DFT-r2SCAN predicts that a substitutional Mn impurity at the Co site (next to 9 Co, 1 Fe and 2 Ni) in FeCo7Ni2 (No. 2) (substitution level 1/21) has an electronic DOS in a window of about ±0.4 eV centered on the Fermi energy of 0.832 states/eV per atom, a near-EF spin polarization of -68.51 %, a total magnetic moment per cell of 52.53 μB and a largest atomic spin magnetic moment of 3.471 μB.
DFT-r2SCAN gives a substitutional O impurity at the Cl site (site 1 of 3) in Cs2Sn2Cl5I (No. 38) (substitution level 1/20) a lattice parameter a of 5.577 Å, a lattice parameter b of 11.57 Å, a c lattice constant of 11.38 Å, an average nearest-neighbor distance at the 2-coordinate dopant site of 2.043 Å and a change in average atomic volume of -3.090 %.
DFT-HSE06 predicts that Zr2AgAl (No. 123) has an electronic DOS in a window of about ±0.4 eV centered on the Fermi energy of 0.647 states/eV per atom.
DFT-HSE06 predicts that CdSiPAs (I212121) has an E_f of -0.23 eV atom⁻¹.
DFT-PBEsol predicts that CaIrAl5Ga (No. 99) has an E_f of -0.46 eV atom⁻¹.
DFT-r2SCAN predicts that YSc2H3I6 (No. 8) (remark: doubtful: it includes the strain energy of another functional's geometry) has an E_f of -1.31 eV atom⁻¹.
rev-vdW-DF2 gives a substitutional vanadium impurity at the Ta site (site 1 of 2) in Hf3Ta2NbC6 (No. 156) (substitution level 1/6) an electronic DOS in a window of about ±0.4 eV centered on the Fermi energy of 0.267 states/eV per atom.
BEEF-vdW gives a substitutional Pb impurity at the In site (site 1 of 2) in Sc2In3AlN6 (No. 10) (substitution level 1/6) a ΔE_sub of 1.97 eV.
DFT-PBEsol predicts that a Pb2SSe(110) slab (No. 129) (film 12.3 angstroms in thickness) has a γ_surf of 0.22 J/m².
rev-vdW-DF2 gives a (10-10) surface slab of CaBi (with a thickness of about 13 Å) (remark: doubtful) an electronic DOS in a window of about ±0.2 eV centered on the Fermi energy of 0.305 states/eV per atom.
MACE-MPA-0 (machine-learned potential) predicts that neutral interstitial B in Hf4NO (No. 2) (36-site supercell, all Δμ = 0 relative to the elemental phases) has a defect formation enthalpy ΔHf of -0.66 eV.
MACE-MPA-0 (machine-learned potential) predicts that ScPtSn (No. 186) has an E_f of -1.00 eV atom⁻¹.
DFT-PBEsol predicts that CrNiP (No. 189) has an electronic DOS in a window of about ±0.4 eV centered on the Fermi energy of 0.901 states/eV per atom, a near-EF spin polarization of -4.27 % and a largest atomic spin magnetic moment of 1.007 μB.
DFT-PBEsol gives a CeTi2O6(11-20) slab (No. 162) (film 5.1 angstroms in thickness) a γ_surf of 0.84 J/m².
DFT-r2SCAN predicts that neutral Ti on the Sr site in cubic SrTiO3 (No. 221) (supercell of 40 atoms) (remark: doubtful: the cell's symmetry or starting geometry may have kept it from a lower structure) has a mean outward displacement of first-shell atoms from the defect site of -0.035 Å and a maximum host-atom displacement of 0.035 Å.
PET-OMat-S+D3(BJ) (machine-learned potential) predicts that 1T-ZrS2 has a cell volume per atom of 21.8 Å^3/atom.
DFT-PBEsol gives MgZr4N5 (No. 87) an electronic DOS in a window of about ±0.4 eV centered on the Fermi energy of 0.222 states/eV per atom.
PET-OMat-S (machine-learned potential) predicts that Mg2Y2Rh4SnSi3 (Cm) has an E_f of -0.81 eV atom⁻¹.
HSE06+D3(BJ) gives a neutral Te monovacancy (site 1 of 2) in ScSb3Se4Te2 (No. 1) (30-site supercell, all Δμ = 0 relative to the elemental phases) a defect formation enthalpy ΔHf of 1.80 eV.
DFT-r2SCAN predicts that a substitutional Sr impurity at the Sc site in ScAl4N5 (No. 119) (substitution level 1/5) has a total magnetic moment per cell of 1 μB and a largest atomic spin magnetic moment of 0.142 μB.
DFT-HSE06 predicts that Cu2CoSiO5 (C2/m) (remark: doubtful) has a largest atomic spin magnetic moment of 2.730 μB.
DFT-PBEsol gives a substitutional O impurity at the N site (next to 2 Hf, 2 Ti and 2 V) in Hf2Ti3VN6 (No. 6) (substitution level 1/12) (remark: doubtful: two programs disagree under PBEsol) an electronic DOS in a window of about ±0.4 eV centered on the Fermi energy of 0.469 states/eV per atom, a total magnetic moment per cell of 0.228 μB and a largest atomic spin magnetic moment of 1.012 μB.
DFT-PBEsol gives Ba3Al2Bi4 (C2/m) a cell volume per atom of 34.9 Å^3/atom.
revTPSS predicts that a substitutional W impurity at the Si site (site 2 of 2) in Pd2Si (No. 157) (substitution level 1/9) (remark: doubtful: it includes the strain energy of another functional's geometry) has a ΔE_sub of 3.44 eV.
DFT-HSE06 gives a Cs2Zn2STe2(110) slab (No. 12) (film 8.2 angstroms in thickness) a valence band maximum below the vacuum level of 4.33 eV.
DFT-PBEsol predicts that IrZnGa (P-62m) has a lowest optical phonon frequency at Γ (imaginary shown as negative) of 63.80 cm⁻¹.
r2SCAN+D3(BJ) gives a sheet of NbWS3Se (P21/m) (2 layers) a ⟨dNN⟩ of 2.436 Å, a geometric thickness (center to center of the outermost atoms) of 9.429 Å and a mean interlayer spacing ⟨d⟩ of 6.125 Å.
DFT-r2SCAN predicts that a substitutional Ga impurity at the Cd site in Mg3CdO4 (No. 31) (substitution level 1/4) has a lattice parameter a of 6.668 Å, a lattice parameter b of 5.771 Å, a c lattice constant of 5.261 Å, an average nearest-neighbor distance at the 4-coordinate dopant site of 1.902 Å and a change in average atomic volume of -1.163 %.
PET-OMat-S (machine-learned potential) gives Mn5Fe2 (No. 15) an E_f of -0.02 eV atom⁻¹.
rMS-RPBEl gives a RhCo2Ni(110) slab (No. 99) (film 3.6 angstroms in thickness) an electronic DOS in a window of about ±0.2 eV centered on the Fermi energy of 0.983 states/eV per atom, a near-EF spin polarization of -54.45 % and a largest atomic spin magnetic moment of 2.031 μB.
DFT-r2SCAN gives a W2IrPt(110) slab (No. 123) (film 3.9 angstroms in thickness) (remark: doubtful) an electronic DOS in a window of about ±0.2 eV centered on the Fermi energy of 0.585 states/eV per atom.
r2SCAN+SOC gives Hf3Zr2TiAg6 (Cmm2) an electronic DOS in a window of about ±0.4 eV centered on the Fermi energy of 0.516 states/eV per atom and an excess enthalpy over a mechanical mixture of P4mm HfZrAg2 and P4mm HfTiAg2 of 8.014 meV atom⁻¹.